HSE06 predicts that Ba_{Ca} in perovskite calcium titanium oxide (space group Pnma) (1 of 8 replaced) (remark: doubtful: it includes the strain energy of another functional's geometry) has a substitution energy of 1.0 eV.
N12 predicts that Si_{Al} in cubic Ta₃Al₂C (space group P4₁32) (1 of 8 replaced) (remark: doubtful) has a substitution energy of -0.1 eV.
r2SCAN gives Se_{Te} (site 2 of 3) in monoclinic Zn₂STe (space group Cm) (1 of 9 replaced) a substitution energy of -0.8 eV.
PBEsol gives As_{In} in InN (indium(III) nitride) (1 of 24 replaced) a substitution energy of 1.5 eV.
PBEsol gives Cu_{Zn} in tetragonal Mg₆IrZn (space group I4/mmm) (1 of 9 replaced) a substitution energy of 0.0 eV.
PBEsol predicts that Ru_{Rh} in skutterudite rhodium triphosphide (1 of 8 replaced) has a substitution energy of 0.4 eV.
optPBE-vdW gives Hf_{Ti} (next to 4 Ga and 8 Ti) in orthorhombic Ti₂Ga (space group Cmcm) (1 of 24 replaced) (remark: doubtful: it includes the strain energy of another functional's geometry) a substitution energy of 0.4 eV.
SevenNet-0 (machine-learned potential) predicts that Sn_{Si} (5-fold site) in orthorhombic Ba₂Al₄Si₃Ge (space group C222) (1 of 9 replaced) (remark: doubtful: it relaxed to a cell whose proportions differ from the given one's by over 8%) has a substitution energy of -0.1 eV.
BLYP gives Ir_{Sr} (6-fold site) in tetragonal Sr₃SiO₅ (strontium oxyorthosilicate) (space group P4/ncc) (1 of 12 replaced) (remark: doubtful: it includes the strain energy of another functional's geometry) a substitution energy of 8.0 eV.
HSE06 predicts that Ni_{Co} in inverse Heusler Fe₂CoSi (space group F4̄3m) (1 of 8 replaced) (remark: doubtful: it includes the strain energy of another functional's geometry) has a substitution energy of -1.1 eV.
optB86b-vdW predicts that I substituting for Se (3-fold site) in a sheet of Bi2Sb2Se3Te3 (1 in 6) (remark: doubtful: it includes the strain energy of another functional's geometry) has a substitution energy of -0.1 eV.
rMS-RPBEl predicts that Br substituting for Se (6-fold site) in Bi3Se4 (space group R-3m) (1 in 16) (remark: doubtful: it includes the strain energy of another functional's geometry) has a substitution energy of 0.6 eV.